{"compound": "rubidium tetracyanoborate", "space_group": "I41/a", "method": "r2SCAN", "E(VB) − E(VB−1) [eV]": 0.00}
{"compound": "MoIn2Ba3O9", "space_group": "Immm", "method": "r2SCAN", "E(VB) − E(VB−1) [eV]": 0.23}
{"compound": "CaAgAs", "space_group": "Pnma", "method": "r2SCAN", "E(VB) − E(VB−1) [eV]": 0.39}
{"compound": "beta-lithium orthotantalate", "space_group": "C2/c", "method": "r2SCAN", "E(VB) − E(VB−1) [eV]": 0.00}
{"compound": "HgRbCsBr4", "space_group": "P21/m", "method": "r2SCAN+rVV10", "E(VB) − E(VB−1) [eV]": 0.02}
{"compound": "BaAuScSe3", "space_group": "Cmcm", "method": "r2SCAN+rVV10", "E(VB) − E(VB−1) [eV]": 0.06}
{"compound": "NaLi2YAs2", "space_group": "P-3m1", "method": "r2SCAN", "E(VB) − E(VB−1) [eV]": 0.20}
{"compound": "SnGeTe2", "space_group": "R-3m", "method": "r2SCAN+rVV10", "E(VB) − E(VB−1) [eV]": 1.76}
{"compound": "HgTlCsS2", "space_group": "P2/c", "method": "r2SCAN+rVV10", "E(VB) − E(VB−1) [eV]": 0.27}
{"compound": "TaInBa2S6", "space_group": "P21/c", "method": "r2SCAN+rVV10", "E(VB) − E(VB−1) [eV]": 0.00}
{"compound": "PbNaB5O9", "space_group": "P21/c", "method": "r2SCAN", "E(VB) − E(VB−1) [eV]": 0.00}
{"compound": "CuAgP2S6", "space_group": "C2/c", "method": "r2SCAN", "E(VB) − E(VB−1) [eV]": 0.00}